First-principles data

ωB97M-V//r²SCAN+rVV10 with a CCSD(T) cluster correction gives the etch step (*O)3Si(OH) + FNO(g) → (*O)3SiF + OH(NO)(g) (FNO replacing OH) on OH-covered amorphous SiO$_2$ (4.1 nm⁻²) (at a site where one Si atom starts bonded to O at 1.59, O at 1.61, O at 1.64, O at 1.65 Å, 1.45 nm² cell) (remark: r2SCAN+rVV10 missed its lab check on barriers; a lower path may exist; one patch of a glass that a learned potential made; one site of one small amorphous model; the saddle may be that of another motion; the surface is metastable, as it has a lower form) a ΔE‡ relative to the adsorbed state of 0.68 eV, an apparent activation barrier relative to the separated reactants of 0.22 eV, an E$_a$,rev (from the adsorbed products) of 1.00 eV and an overall energy barrier, desorption included (largest energy rise from any state to any later state) of 0.78 eV.

ωB97M-V//r²SCAN+rVV10 gives the reaction Si-H* + SiCl4 → Si-Cl* + SiHCl3 on H/Si(110) (1 H on each first-layer Si) (1.25 nm² cell) (remark: r2SCAN+rVV10 missed its lab check on barriers) a ΔE‡ (from the adsorbed state) of 2.12 eV and a ΔE$_{TS}$ (vs. separated reactants) of 1.76 eV.